{"formula": "fcc zirconium", "case": "(111) face, 10.3 Å film", "xc": "DFT-PBEsol", "density of states within about 0.2 eV of the Fermi energy [states/eV per atom]": 1.582}
{"formula": "Ta3Ge4Si2", "sg": "C2", "case": "(001) surface, 6.7 Å film", "xc": "MS2", "density of states within about 0.2 eV of the Fermi energy [states/eV per atom]": 0.852}
{"formula": "GeCSi₆", "sg": "Cm, no. 8", "xc": "DFT-PBEsol", "density of states within about 0.2 eV of the Fermi energy [states/eV per atom]": 0.064}
{"formula": "B1 zirconium(III) nitride", "case": "(001) face, 11.4 Å film", "xc": "DFT-PBEsol", "density of states within about 0.2 eV of the Fermi energy [states/eV per atom]": 0.339}
{"formula": "In₂AlP₃", "sg": "P3̄m1, no. 164", "case": "(101̄0) face, 9.9 Å film", "xc": "DFT-PBE", "density of states within about 0.2 eV of the Fermi energy [states/eV per atom]": 0.263}
{"formula": "L21 MnRh₂Sn", "case": "(110) face, 6.6 Å film", "xc": "DFT (LDA)", "density of states within about 0.2 eV of the Fermi energy [states/eV per atom]": 0.781, "spin polarization near the Fermi level [%]": 15.06, "maximum local spin moment [μB]": 3.774}
{"formula": "MnFe2Co2", "sg": "C2/m", "case": "(001) surface, 4.4 Å film", "xc": "DFT-PBEsol", "density of states within about 0.2 eV of the Fermi energy [states/eV per atom]": 1.204, "spin polarization near the Fermi level [%]": -4.01, "maximum local spin moment [μB]": 2.676}
{"formula": "FeB-type hafnium monosilicide", "case": "(100) face, 3.4 Å film", "xc": "rev-vdW-DF2", "density of states within about 0.2 eV of the Fermi energy [states/eV per atom]": 0.873}
{"formula": "MoSi2-type Ti2Pd", "sg": "I4/mmm", "xc": "AM05", "density of states within about 0.2 eV of the Fermi energy [states/eV per atom]": 0.621, "average band velocity magnitude at EF [10⁵ m/s]": 4.202}
{"formula": "NiAgAl₂", "sg": "R3m, no. 160", "case": "(112̄0) face, 8.6 Å film", "xc": "DFT-PBE", "remark": "doubtful", "density of states within about 0.2 eV of the Fermi energy [states/eV per atom]": 0.596}
{"formula": "CoZnTe₂", "sg": "P3̄m1, no. 164", "case": "(101̄0) face, 3.6 Å film", "xc": "DFT-PBEsol", "density of states within about 0.2 eV of the Fermi energy [states/eV per atom]": 1.173}
{"formula": "CaF2-type platinum dialuminide", "case": "(110) face, 8.3 Å film", "xc": "DFT (r2SCAN)", "density of states within about 0.2 eV of the Fermi energy [states/eV per atom]": 0.404}